trigonal Al2SeS (#156)
functional: PBE+D4
energy relative to the P-3m1 order: 0.144 meV/atom

monoclinic HfNb3S8 (#12)
functional: PET-MAD-S 1.6 (machine-learned potential)
remark: doubtful: it includes the strain energy of another functional's geometry
energy relative to the P-3m1 order: -0.184 meV/atom

HfNbAlC (P-6m2)
functional: GGA-PBE
remark: doubtful: it includes the strain energy of another functional's geometry
energy relative to the P-3m1 order: 3.727 meV/atom

hexagonal Mo3CrN4 (#187), P3m1 configuration, 6% heteroatomic pairs
functional: GGA-PBE
remark: doubtful: it includes the strain energy of another functional's geometry
energy relative to the P-3m1 order: 1.280 meV/atom

WMo2N3 (P-6m2)
functional: PW91
remark: doubtful: it includes the strain energy of another functional's geometry
energy relative to the P-3m1 order: 2.328 meV/atom

hexagonal TiWAlC (#187), P-6m2 configuration, 33% heteroatomic pairs
functional: PET-MAD-S 1.6 (machine-learned potential)
energy relative to the P-3m1 order: -91.37 meV/atom

hexagonal ZrTaAlC (#187)
functional: GGA-PBEsol
remark: doubtful: it includes the strain energy of another functional's geometry
energy relative to the P-3m1 order: -36.64 meV/atom

trigonal Cu2CdSnO4 (#149)
functional: DFT-LDA
remark: doubtful: it includes the strain energy of another functional's geometry
energy relative to the P-3m1 order: -217.6 meV/atom

trigonal Zr2CN (#156)
functional: PET-OMAD-S (machine-learned potential)
energy relative to the P-3m1 order: -22.96 meV/atom

rhombohedral YInN2 (#166)
functional: GGA-PBEsol
energy relative to the P-3m1 order: -13.85 meV/atom

trigonal MgZnO2 (#156)
functional: DFT-LDA
remark: doubtful: it includes the strain energy of another functional's geometry
energy relative to the P-3m1 order: -6.728 meV/atom

monoclinic Sn3GeSe8 (#12)
functional: DFT-LDA
energy relative to the P-3m1 order: -0.188 meV/atom